Relaxed structures from a DFT study of these cases:
- the reaction NiCl2(CO)* + CO(g) → NiCl2(CO)2* at a top Ni atom (originally bonded to 5 O) on bare NiO(100)
- the reaction NiCl2(CO)2* + 2 H* (on O) → Ni vacancy holding 2 H + NiCl2(CO)2(g) at a top Ni atom (originally bonded to 5 O) on bare NiO(100)
- the reaction Ni* + 2 HCl(g) + 2 CO(g) → Ni vacancy holding 2 H + NiCl2(CO)2(g) at a top Ni atom (originally bonded to 5 O) on bare NiO(100)
- the etch reaction NiO(s) + 2 HCl(g) + 2 CO(g) → NiCl2(CO)2(g) + H2O(g) of bulk NiO (Fm-3m)
- a top Ni atom (originally bonded to 5 O) carrying 2 Cl and 1 CO (the surface has 2 H on its O atoms) on bare NiO(100)
- a top Ni atom (originally bonded to 5 O) carrying 2 Cl and 2 CO (the surface has 2 H on its O atoms) on bare NiO(100)

They can include metastable forms and reference structures, such as a clean host or a free molecule. Learned potentials proposed many of the starting structures, and made any amorphous part.

A slab (C2Cl2H2Ni80O82), relaxed in r2SCAN+rVV10 with the first 64 atoms held:
168
Lattice="11.7531 0 0 2.9383 11.7208 0 0 0 27.5" pbc="T T F"
O 0 0.001 6
O 2.938 0.001 6
O 5.876 0.001 6
O 8.815 0.001 6
Ni 1.469 1.471 6.013
Ni 4.407 1.471 6.012
Ni 7.346 1.471 6.012
Ni 10.284 1.471 6.012
O 2.938 2.932 6
O 5.876 2.932 6
O 8.815 2.932 6
O 11.753 2.932 6
Ni 1.469 4.401 6.013
Ni 4.407 4.401 6.013
Ni 7.346 4.401 6.013
Ni 10.284 4.401 6.013
O 2.938 5.862 6
O 5.876 5.862 6
O 8.815 5.862 6
O 11.753 5.862 6
Ni 4.407 7.331 6.013
Ni 7.346 7.331 6.013
Ni 10.284 7.331 6.013
Ni 13.222 7.331 6.013
O 2.938 8.792 6
O 5.877 8.792 6
O 8.815 8.792 6
O 11.753 8.792 6
Ni 4.407 10.261 6.013
Ni 7.346 10.261 6.013
Ni 10.284 10.261 6.013
Ni 13.222 10.261 6.013
Ni 2.938 2.915 8.049
Ni 5.877 2.915 8.049
Ni 8.815 2.915 8.049
Ni 11.753 2.915 8.049
Ni 2.938 5.845 8.049
Ni 5.877 5.845 8.049
Ni 8.815 5.845 8.049
Ni 11.753 5.845 8.049
Ni 2.938 8.775 8.049
Ni 5.877 8.775 8.049
Ni 8.815 8.775 8.049
Ni 11.753 8.775 8.049
Ni 2.938 11.705 8.049
Ni 5.876 11.705 8.049
Ni 8.815 11.705 8.049
Ni 11.753 11.705 8.049
O 1.469 1.448 8.062
O 4.407 1.448 8.061
O 7.346 1.448 8.061
O 10.284 1.448 8.062
O 1.469 4.378 8.062
O 4.407 4.378 8.062
O 7.346 4.378 8.062
O 10.284 4.378 8.062
O 4.407 7.308 8.062
O 7.346 7.308 8.062
O 10.284 7.308 8.062
O 13.222 7.308 8.062
O 4.407 10.238 8.062
O 7.346 10.238 8.062
O 10.284 10.238 8.062
O 13.222 10.238 8.062
Ni 1.473 1.441 10.127
Ni 4.404 1.441 10.126
Ni 7.344 1.441 10.121
Ni 10.288 1.44 10.122
O 2.943 2.91 10.131
O 5.874 2.906 10.126
O 8.82 2.904 10.121
O 11.762 2.909 10.129
Ni 1.475 4.377 10.138
Ni 4.409 4.38 10.134
Ni 7.344 4.373 10.125
Ni 10.289 4.373 10.123
O 2.926 5.832 10.141
O 5.88 5.831 10.136
O 8.815 5.839 10.125
O 11.758 5.84 10.133
Ni 4.403 7.303 10.122
Ni 7.341 7.298 10.13
Ni 10.285 7.303 10.129
Ni 13.227 7.309 10.149
O 5.886 8.776 10.134
O 8.811 8.765 10.131
O 11.751 8.762 10.133
Ni 4.401 10.224 10.144
Ni 7.341 10.227 10.136
Ni 10.281 10.229 10.125
Ni 13.227 10.226 10.139
O 2.942 11.697 10.127
O 5.873 11.692 10.133
O 8.807 11.694 10.128
O 11.75 11.697 10.124
O 2.933 8.772 10.153
O 4.404 7.296 12.109
O 1.478 1.441 12.191
O 4.413 1.431 12.196
O 7.343 1.434 12.184
O 10.291 1.443 12.187
Ni 2.948 2.905 12.211
Ni 5.885 2.9 12.196
Ni 8.822 2.892 12.192
Ni 11.763 2.901 12.199
O 1.497 4.383 12.224
O 4.409 4.371 12.204
O 7.356 4.358 12.177
O 10.291 4.359 12.184
Ni 8.821 5.818 12.192
Ni 11.764 5.833 12.209
Ni 2.973 5.876 12.231
Ni 5.856 5.851 12.25
O 7.343 7.292 12.201
O 10.276 7.294 12.196
Ni 5.834 8.716 12.21
Ni 8.804 8.754 12.212
Ni 11.756 8.775 12.21
O 4.407 10.213 12.244
O 7.32 10.199 12.231
O 10.261 10.23 12.189
O 13.214 10.226 12.201
Ni 2.931 11.681 12.195
Ni 5.873 11.678 12.206
Ni 8.807 11.685 12.198
Ni 11.75 11.688 12.186
O 13.232 7.3 12.258
Ni 2.96 8.738 12.302
O 11.752 0.015 14.193
Ni 1.479 1.435 14.233
Ni 4.412 1.41 14.239
Ni 7.349 1.415 14.236
Ni 10.278 1.421 14.239
O 5.923 2.875 14.24
O 8.82 2.892 14.243
Ni 4.5 4.306 14.242
Ni 7.404 4.304 14.239
Ni 10.301 4.342 14.235
O 8.834 5.773 14.24
O 11.726 5.802 14.229
Ni 7.382 7.192 14.228
Ni 10.279 7.279 14.243
O 11.691 8.798 14.209
Ni 10.265 10.218 14.24
O 5.881 11.661 14.234
O 11.723 11.715 14.195
O 2.971 2.857 14.257
O 11.75 2.884 14.251
Ni 1.431 4.297 14.275
O 2.963 5.609 14.315
O 6.045 5.663 14.254
Ni 13.118 7.355 14.337
O 5.91 8.732 14.283
O 8.792 8.735 14.266
O 2.79 8.915 14.299
Ni 7.392 10.248 14.273
Ni 4.357 10.307 14.344
O 8.809 11.679 14.254
Ni 13.144 10.299 14.375
H 5.281 8.155 14.747
H 3.124 6.155 15.102
C 4.34 10.452 16.291
Ni 3.233 8.917 16.356
Cl 13.471 7.137 16.628
Cl 13.256 10.456 16.717
O 4.83 11.202 17.019
C 4.391 8.06 17.362
O 5.104 7.47 18.029

A slab (C2Cl2H2Ni80O82), relaxed in r2SCAN+rVV10 with the first 64 atoms held:
168
Lattice="11.7531 0 0 2.9383 11.7208 0 0 0 27.5" pbc="T T F"
O 0 0.001 6
O 2.938 0.001 6
O 5.876 0.001 6
O 8.815 0.001 6
Ni 1.469 1.471 6.013
Ni 4.407 1.471 6.012
Ni 7.346 1.471 6.012
Ni 10.284 1.471 6.012
O 2.938 2.932 6
O 5.876 2.932 6
O 8.815 2.932 6
O 11.753 2.932 6
Ni 1.469 4.401 6.013
Ni 4.407 4.401 6.013
Ni 7.346 4.401 6.013
Ni 10.284 4.401 6.013
O 2.938 5.862 6
O 5.876 5.862 6
O 8.815 5.862 6
O 11.753 5.862 6
Ni 4.407 7.331 6.013
Ni 7.346 7.331 6.013
Ni 10.284 7.331 6.013
Ni 13.222 7.331 6.013
O 2.938 8.792 6
O 5.877 8.792 6
O 8.815 8.792 6
O 11.753 8.792 6
Ni 4.407 10.261 6.013
Ni 7.346 10.261 6.013
Ni 10.284 10.261 6.013
Ni 13.222 10.261 6.013
Ni 2.938 2.915 8.049
Ni 5.877 2.915 8.049
Ni 8.815 2.915 8.049
Ni 11.753 2.915 8.049
Ni 2.938 5.845 8.049
Ni 5.877 5.845 8.049
Ni 8.815 5.845 8.049
Ni 11.753 5.845 8.049
Ni 2.938 8.775 8.049
Ni 5.877 8.775 8.049
Ni 8.815 8.775 8.049
Ni 11.753 8.775 8.049
Ni 2.938 11.705 8.049
Ni 5.876 11.705 8.049
Ni 8.815 11.705 8.049
Ni 11.753 11.705 8.049
O 1.469 1.448 8.062
O 4.407 1.448 8.061
O 7.346 1.448 8.061
O 10.284 1.448 8.062
O 1.469 4.378 8.062
O 4.407 4.378 8.062
O 7.346 4.378 8.062
O 10.284 4.378 8.062
O 4.407 7.308 8.062
O 7.346 7.308 8.062
O 10.284 7.308 8.062
O 13.222 7.308 8.062
O 4.407 10.238 8.062
O 7.346 10.238 8.062
O 10.284 10.238 8.062
O 13.222 10.238 8.062
Ni 1.471 1.441 10.129
Ni 4.405 1.442 10.126
Ni 7.346 1.44 10.125
Ni 10.286 1.441 10.124
O 2.941 2.91 10.13
O 5.877 2.904 10.125
O 8.817 2.902 10.121
O 11.759 2.908 10.129
Ni 1.473 4.375 10.135
Ni 4.412 4.377 10.131
Ni 7.344 4.374 10.13
Ni 10.286 4.372 10.124
O 2.926 5.831 10.13
O 5.882 5.828 10.129
O 8.817 5.837 10.125
O 11.757 5.842 10.13
Ni 4.409 7.3 10.118
Ni 7.341 7.297 10.13
Ni 10.284 7.303 10.128
Ni 13.226 7.305 10.143
O 5.884 8.778 10.131
O 8.812 8.766 10.131
O 11.759 8.769 10.133
Ni 4.404 10.228 10.145
Ni 7.342 10.229 10.136
Ni 10.281 10.23 10.125
Ni 13.226 10.229 10.149
O 2.937 11.692 10.134
O 5.871 11.694 10.131
O 8.81 11.695 10.128
O 11.755 11.693 10.13
O 2.925 8.78 10.153
O 4.407 7.294 12.103
O 1.471 1.442 12.199
O 4.411 1.437 12.189
O 7.347 1.429 12.191
O 10.283 1.439 12.184
Ni 2.943 2.906 12.211
Ni 5.885 2.898 12.198
Ni 8.815 2.896 12.197
Ni 11.76 2.901 12.2
O 1.492 4.382 12.224
O 4.411 4.367 12.2
O 7.354 4.356 12.186
O 10.287 4.357 12.185
Ni 8.819 5.82 12.197
Ni 11.759 5.828 12.202
Ni 2.976 5.864 12.207
O 7.345 7.291 12.198
O 10.28 7.298 12.193
O 13.234 7.296 12.246
Ni 5.841 8.718 12.204
Ni 8.803 8.756 12.212
Ni 11.753 8.764 12.204
O 7.324 10.206 12.228
O 10.269 10.233 12.186
Ni 2.932 11.685 12.207
Ni 5.875 11.685 12.205
Ni 8.807 11.689 12.199
Ni 11.753 11.685 12.202
Ni 5.857 5.852 12.257
Ni 2.976 8.716 12.257
O 4.403 10.215 12.25
O 13.223 10.219 12.269
O 11.72 0.018 14.221
Ni 1.476 1.434 14.247
Ni 4.409 1.428 14.238
Ni 7.345 1.419 14.243
Ni 10.276 1.44 14.228
Ni 4.489 4.308 14.232
Ni 7.379 4.315 14.246
Ni 10.282 4.342 14.235
O 8.855 5.807 14.248
O 11.732 5.788 14.223
Ni 7.382 7.19 14.23
Ni 10.27 7.276 14.244
O 11.688 8.777 14.219
Ni 10.258 10.208 14.227
O 5.904 11.705 14.231
O 11.738 11.686 14.237
O 5.888 2.841 14.25
O 2.94 2.9 14.264
O 8.825 2.87 14.254
O 11.751 2.884 14.254
Ni 1.42 4.304 14.27
O 2.95 5.747 14.265
O 5.986 5.703 14.283
Ni 13.109 7.311 14.321
O 5.935 8.738 14.262
O 8.789 8.744 14.263
O 2.827 8.838 14.342
Ni 4.386 10.33 14.326
Ni 7.389 10.265 14.277
O 8.822 11.681 14.255
Ni 13.17 10.265 14.362
H 3.492 6.403 14.724
H 5.284 8.169 14.697
Ni 2.907 8.783 16.308
C 13.115 10.316 16.276
Cl 13.013 7.293 16.74
Cl 4.383 10.43 16.723
C 4.237 7.456 16.854
O 12.602 10.822 17.164
O 4.882 6.815 17.525
